Computed values

Task: estimate the r2SCAN+rVV10 result for H-adsorbed Au(100) (θ = 0.7 H/nm², initially adsorbate-free surface) (1.34 nm² cell).
Answer: number of broken back bonds per cell 0

Task: estimate the r2SCAN+rVV10 result for the rearranged fluorinated (0001) surface of hexagonal La2O3, with F, after O → 2 F exchange at 3.3 O per nm² (1.20 nm² cell) (remark: a rebuilt layer, which a real surface needn't reach; the slab may be too thin).
Answer: number of broken back bonds per cell 12

Task: estimate the r2SCAN+rVV10 result for the initially clean α-MoO3(010) surface after adsorption of 0.8 HCl molecules per nm² (1.29 nm² cell) (remark: the slab may be too thin).
Answer: number of broken back bonds per cell 0

Task: estimate the r2SCAN+rVV10 result for F-adsorbed W(100) (θ = 10.0 F/nm², initially adsorbate-free surface) (0.80 nm² cell) (remark: r2SCAN+rVV10's magnetism here may be an artefact).
Answer: number of broken back bonds per cell 0

Task: estimate the r2SCAN+rVV10 result for diamond(111), with one H on each top C atom, after adsorbing 2.3 H per nm² (0.88 nm² cell) (remark: a rebuilt layer, which a real surface needn't reach).
Answer: number of broken back bonds per cell 1

Q: What does r2SCAN+rVV10 give for initially bare rutile SnO2(110), after replacing 2.3 O per nm² by S (1.29 nm² cell) (remark: sensitive to the slab's thickness)?
A: The number of broken back bonds per cell is 0.

Q: What does r2SCAN+rVV10 give for a rearranged form of amorphous Si3N4 with F and NH, after replacing 5.2 N per nm² by 3 F each (1.16 nm² cell) (remark: a rebuilt layer, which a real surface needn't reach; one patch of a glass that a learned potential made)?
A: The number of broken back bonds per cell is 5.

Q: What does r2SCAN+rVV10 give for initially bare Rh(111), after adsorbing 16.1 F per nm² (0.75 nm² cell) (remark: a rebuilt layer, which a real surface needn't reach; r2SCAN+rVV10's magnetism here may be an artefact)?
A: The number of broken back bonds per cell is 15.

Task: estimate the r2SCAN+rVV10 result for an initially pristine α-quartz SiO2(0001) siloxane surface in which 3.5 oxygen atoms per nm² have each been exchanged for 2 F (1.44 nm² cell) (remark: a rebuilt layer, which a real surface needn't reach).
Answer: number of broken back bonds per cell 12

Q: What does r2SCAN+rVV10 give for F-adsorbed Nb(110) (θ = 6.5 F/nm², initially adsorbate-free surface) (0.92 nm² cell)?
A: The number of broken back bonds per cell is 0.

Task: estimate the r2SCAN+rVV10 result for structurally rearranged OH-functionalized amorphous Al2O3 that has adsorbed 3.6 HF molecules per square nanometer (1.11 nm² cell) (remark: a rebuilt layer, which a real surface needn't reach; one patch of a glass that a learned potential made).
Answer: number of broken back bonds per cell 6

Q: What does r2SCAN+rVV10 give for a rearranged form of hydroxylated tetragonal SrTiO3(001), SrO-ended, with OH that bridge two Sr and lattice OH, after replacing 1.7 OH per nm² by Cl (1.21 nm² cell)?
A: The number of broken back bonds per cell is 0.

Q: What does r2SCAN+rVV10 give for I-adsorbed Ir(100) (θ = 0.9 I/nm², initially adsorbate-free surface) (1.18 nm² cell)?
A: The number of broken back bonds per cell is 0.

Q: What does r2SCAN+rVV10 give for fluorinated monoclinic ZrO2(001), with 7.5 bridging F per nm², after replacing 2.8 O per nm² by 2 F each (1.07 nm² cell) (remark: a rebuilt layer, which a real surface needn't reach)?
A: The number of broken back bonds per cell is 2.

Q: What does r2SCAN+rVV10 give for initially clean monoclinic WO3(001) with 3.7 × 10¹⁴ O atoms per cm² replaced, each by 2 Cl atoms (1.08 nm² cell)?
A: The number of broken back bonds per cell is 0.

Task: estimate the r2SCAN+rVV10 result for 4H-SiC(0001), with one H on each top Si atom, after replacing 9.2 H per nm² by I (0.98 nm² cell) (remark: a rebuilt layer, which a real surface needn't reach; on the hexagonally stacked one of this polytype's two terraces).
Answer: number of broken back bonds per cell 3